First-principles data

Ga2Ag3Ca (Cmmm), (001) biaxial strain, ε = +1% by PBEsol (remark: without LO-TO splitting) -> maximum zone-center phonon frequency (no LO-TO splitting) 222 cm⁻¹
Zn2TaTi3 (P-3m1) by PBEsol -> bulk elastic modulus 137 GPa
ZnCuTiMg (F-43m), pressurized to 5 GPa by PBEsol -> volume 14.2 A^3/atom
MnBaCs2Br6 (P-3m1) by PBEsol -> effective mass of electrons 2.10 mₑ